First-principles data

Ru2CuAl3 (P4/nmm), neutral Al vacancy (8-fold site), 24-atom cell, from the pure elements by PET-OMat-S (machine-learned potential) → formation energy 2.24 eV
IrNi3Si2 (Pmc21, No. 26), neutral missing silicon atom (next to 4 Ir and 5 Ni), 24-atom cell, from the pure elements by PBEsol → formation energy 3.27 eV
HBiSe2O6, neutral missing oxygen atom (site 4 of 6) in a sheet, 30-atom cell, from the pure elements by r2SCAN+D3(BJ) → formation energy 2.46 eV
B5PAs2Sb2 (Imm2, No. 44), neutral missing antimony atom (site 1 of 2), 50-atom cell, from the pure elements by HSE06 (remark: doubtful: it includes the strain energy of another functional's geometry) → formation energy 5.29 eV
CsNaMg2Sb2 (P4mm, No. 99), neutral missing sodium atom, 24-atom cell, from the pure elements by PBEsol → formation energy 1.32 eV
HfNbCN (P3m1, No. 156), neutral missing hafnium atom (next to 6 N), 32-atom cell, from the pure elements by rev-vdW-DF2 (remark: doubtful: it includes the strain energy of another functional's geometry) → formation energy 4.06 eV
TaMoS3Se (P-3m1, No. 164), neutral missing sulfur atom (site 1 of 3), 36-atom cell, from the pure elements by HSE06 (remark: doubtful: it includes the strain energy of another functional's geometry) → formation energy 3.39 eV
WCrMn4 (F-43m, No. 216), neutral tungsten antisite on the manganese site, 24-atom cell, from the pure elements by TM (remark: doubtful: it includes the strain energy of another functional's geometry) → formation energy 1.25 eV
In6GaAlN8 (Cm), neutral In vacancy (site 2 of 6), 32-atom cell, from the pure elements by SevenNet-l3i5 (machine-learned potential) → formation energy 5.94 eV
Ge5Si2C (Cm, No. 8), neutral missing carbon atom, 32-atom cell, from the pure elements by HSE06 (remark: doubtful: it includes the strain energy of another functional's geometry) → formation energy -0.53 eV
GaBNP, neutral missing nitrogen atom in a sheet, 32-atom cell, from the pure elements by MACE-MPA-0 (machine-learned potential) → formation energy 1.93 eV
Al6P2As3Sb (Pmm2), neutral P vacancy (site 2 of 2), 24-atom cell, from the pure elements by r2SCAN → formation energy 4.50 eV
Mg4La2PdAu (Amm2, No. 38), neutral nitrogen at an interstitial site, 32-atom cell, from the pure elements by SevenNet-l3i5 (machine-learned potential) → formation energy -2.07 eV
Ni3AuO (Pm-3m), neutral Ni-on-Au antisite, 35-atom cell, from the pure elements by r2SCAN+rVV10 → formation energy 0.79 eV
Ta4Al2CN (P-3m1, No. 164), neutral oxygen at an interstitial site, 32-atom cell, from the pure elements by MACE-MPA-0 (machine-learned potential) → formation energy -2.20 eV
Ca2PtNi3 (R-3m), neutral N interstitial, 24-atom cell, from the pure elements by mBEEF (remark: doubtful: it includes the strain energy of another functional's geometry) → formation energy -0.36 eV
Hf6NbC7 (R-3m, No. 166), neutral oxygen at an interstitial site, 42-atom cell, from the pure elements by MACE-MPA-0 (machine-learned potential) → formation energy 0.42 eV
RhNi4CuAl6 (Amm2, No. 38), neutral missing nickel atom (site 4 of 4), 24-atom cell, from the pure elements by PBEsol → formation energy 1.27 eV
Zr2MoRh (Fm-3m, No. 225), neutral molybdenum antisite on the rhodium site, 32-atom cell, from the pure elements by LDA (remark: doubtful: it includes the strain energy of another functional's geometry) → formation energy 1.94 eV
CdZnSe2 (R3m, No. 160), neutral missing zinc atom (site 2 of 2), 32-atom cell, from the pure elements by vdW-DF-cx (remark: doubtful: it includes the strain energy of another functional's geometry) → formation energy 2.91 eV
Hf2ZrAl (P4/mmm, No. 123), neutral hafnium antisite on the zirconium site, 32-atom cell, from the pure elements by PBEsol → formation energy 0.07 eV
Y5Sc3As8 (R-3m, No. 166), neutral missing yttrium atom (site 2 of 3), 32-atom cell, from the pure elements by r2SCAN+rVV10 (remark: doubtful: it includes the strain energy of another functional's geometry) → formation energy 7.01 eV
In4Ga2As5Sb (P1, No. 1), neutral missing gallium atom (site 2 of 2), 24-atom cell, from the pure elements by LDA (remark: doubtful) → formation energy 2.27 eV
Ti2CrCN2 (I4mm, No. 107), neutral missing chromium atom, 30-atom cell, from the pure elements by HSE06 (remark: not the ground state; doubtful: it includes the strain energy of another functional's geometry) → formation energy 1.93 eV